When an antiparallel bilayer of MgBr2 on GaSe sliding from AbbA BaC to AbbA CbA stacking (sites lettered from the bottom, anions in capitals, strained to a common lattice) is calculated with LDA (remark: not checked against measurements; the LDA lacks long-range dispersion), the interlayer binding energy (in AbbA CbA stacking) is 7.59 meV/Å².
When a stack of 5 MoS2 monolayers arranged as AbA BcB AbA CaC AbA (sites lettered from the bottom, anions in capitals) is calculated with optB86b-vdW (remark: not checked against measurements; this method probably binds layers somewhat too strongly), the interlayer binding energy per unit area per interface is 25.23 meV/Å².
When parallel two-layer GaS with the top layer sliding from BccB to CaaC over an AbbA bottom layer (at -2% biaxial strain, sites lettered from the bottom, anions in capitals) is calculated with optB86b-vdW (remark: not checked against measurements; this method probably binds layers somewhat too strongly), the interlayer binding energy is 19.42 meV/Å², the barrier height along the sliding path is 12.15 meV per unit cell and the areal sliding energy barrier is 1.133 meV/Å².
We ran optB86b-vdW on a 5-layer stack of BN in Ab Bc Cb Bc Cb stacking (sites lettered from the bottom, anions in capitals) (remark: not checked against measurements; this method probably binds layers somewhat too strongly) and found that its interlayer binding energy per unit area per interface is 25.40 meV/Å².